DD-RSH-CAM gives the Ru_B defect in zinc-blende boron nitride (remark: a charge may not be stable) a highest stable charge state of 2 e.
r2SCAN+rVV10 gives the reaction HfCpCl3 → Hf(C5H5)Cl2* + Cl* (with one of the surface's OH pulled off it and onto the Hf in the product's settled form; HfCpCl3 = trichloro(cyclopentadienyl)hafnium) on amorphous Al2O3 with 7.2 OH per nm² (1.11 nm² cell) (remark: this method missed its lab check on barriers; includes a surface proton's move; one patch of a glass that a learned potential made; other bonds change too; the saddle may be that of another motion; the slab has a lower form) a transition-state energy relative to the adsorbed state of 0.90 eV.
CCSD(T)//ωB97X-D3(BJ) gives the Li⁻ + I channel of DEA to gaseous LiI (remark: not checked against measurements) a thermochemical threshold at 0 K of 2.87 eV.
DFT-r2SCAN predicts that an O atom (bonded to 1 Ga and 3 Zn at 1.85 to 2.13 Å) in amorphous In-Ga-Zn-O (In:Ga:Zn = 1:3:6) (undefected host, quenched structure no. 4) (remark: such values missed their lab check; a learned potential made the glass) has a C_Q(¹⁷O) of 1.86 MHz and a quadrupolar asymmetry parameter ηQ of 0.77.
ωB97X-D3(BJ) predicts that the reactant complex of the gas-phase reaction HfI4 + SiH3OH → Hf(OSiH3)I3 + HI (singlet; second reactant: a molecular model of a lone silanol, in its smallest model; surface modeled: silica) has a d(H–I) for the bond formed by the reaction of 2.76 Å and a bond order (Mayer) of the H–I bond formed on going from reactants to products of 0.04.
r2SCAN+rVV10 gives the reaction SbH3(g) → SbH2* + H* (dissociative adsorption) at the two atoms of one dimer (bare Si and bare Si) on 2×1-reconstructed clean Si(001) (in-plane supercell area 2.36 nm²) a ZPE correction to the activation barrier, relative to the adsorbed state of -0.06 eV, a ZPE correction to the transition state energy, referenced to the separated reactants of 0.00 eV, a zero-point vibrational energy (ZPVE) correction to the adsorption energy of the reactant before it reacts of 0.05 eV and a ΔZPE of reaction (separated reactants → product) of 0.08 eV.
r2SCAN+rVV10 predicts that Mo(CO)6 adsorbed on a full inhibitor layer of butanal (bound by butanal → C4H7O* + ½ H2; 4.0 per nm²), less one molecule per cell, on bare W(110) surface (in-plane cell area 1.48 nm²) has a shortest distance from the molecule's O to the surface's W of 2.26 Å, a height of the precursor Mo atom above the topmost heavy atom of the undisturbed layer of 0.6 Å and a q_Bader of the adsorbed molecule of -0.16 e.
HISS gives the Pd_Si defect in beta-trisilicon tetranitride (overall spin moment 3 μB when the defect charge is -1, 2 μB when it is -2) (remark: the spin is unsure; such barriers missed their lab check, and real ones can be far lower) a non-radiative hole-capture barrier by Marcus theory, starting from charge state -2 of 1.70 eV.
scalar-relativistic r2SCAN predicts that an isolated neutral Al–Ag atom pair (minimum-energy electronic state among those found) has an energy of the highest occupied orbital at an internuclear distance of 1.8 Å of -4.31 eV, an energy of the highest occupied orbital at an internuclear distance of 2 Å of -4.38 eV and an energy of the highest occupied orbital at an internuclear distance of 2.2 Å of -4.43 eV.
RPBE//r2SCAN+rVV10 predicts that the etch step (*O)3SiH + HF(g) + H2O(g) → (*O)3SiF + H2(g) + H2O(g) (HF replacing H, with H2O as the proton's relay) on α-cristobalite SiO2(101) with 4.9 Si-H per nm² (A_cell = 1.63 nm²) (remark: not checked against measurements) has a co-adsorption energy of the two reactant molecules (negative if bound) of -0.25 eV, an E_rxn (non-interacting products minus non-interacting reactants) of -1.24 eV, a reaction energy before product desorption (relative to isolated reactants) of -1.23 eV and a combined desorption energy of the two volatile products of 0.00 eV.
rev-vdW-DF2//r2SCAN+rVV10 predicts that the reaction NH3(g) + CH3* → NH2* + CH4(g) (exchange with a surface group; the molecule's H atom bonds to the surface group's C atom, and the rest of the molecule stays on the surface) at a surface Ga atom on GaN (0001) (otherwise H-covered, in-plane strain: +1.5%) (θ_H = 0.75 ML, neighbouring Ga site occupied by H, cell area 1.08 nm²) (remark: not checked against measurements) has a forward reaction barrier from the adsorbed state of 1.45 eV, a transition-state energy relative to the separated reactants of -0.27 eV and a reverse barrier from the adsorbed products of 0.27 eV.
HSE06 on r2SCAN geometries gives an O atom (bonded to 2 In and 2 Zn; 3.05 Å from the defect) at interstitial H (charge -1; as H on metal; nearest metals Zn at 1.6 Å, Zn at 1.8 Å, Zn at 2.3 Å, Zn at 3.1 Å and In at 3.3 Å) in amorphous In-Zn-O with In:Zn = 1:2 (remark: such values missed their lab check; a learned potential made the glass; usually not the lowest form at this charge; includes a lasting rearrangement of the glass) a C_Q(¹⁷O) of 2.67 MHz.
DFT-PBEsol predicts that sigma-5 (210)[001] symmetric tilt grain boundary in fcc Cu with Au impurity (solute coverage of one atom per 0.86 nm²) (remark: the same calculation in r2SCAN missed its lab check) has a segregation energy at the preferred site with respect to the substitutional position in bulk Cu (negative = exothermic) of -0.58 eV.
DD-PBE0 predicts that amorphous indium gallium oxide (3:1 In:Ga) with one O replaced by F (mean across sites) (remark: a learned potential made the glass; not checked against measurements) has a ΔE_rxn of O vacancy filling (½F2 reference, charge +2 → +1, EF = EC, negative when favored) of -4.33 eV.
r2SCAN+rVV10 gives the ligand transfer F* + SiHCl(CH3)2 → Cl* + SiHF(CH3)2, which hands Cl to a top Zn atom (originally bonded to 4 F and 1 O) on fluorinated ZnO(10-10) in the wurtzite structure, 11.9×10¹⁴ F/cm² (1.34 nm² slab cell) (remark: the surface is metastable, as it has a lower form) a length of the newly formed Cl-Zn bond in the product of 2.29 Å.
scalar-relativistic LDA predicts that an isolated neutral O–Ca atom pair (lowest-energy state found, zero impact parameter, as a function of c.m. collision energy) (remark: not checked against measurements) has a minimum approach distance at an energy of 1000 eV of 0.3534 Å and a minimum approach distance at an energy of 3000 eV of 0.2171 Å.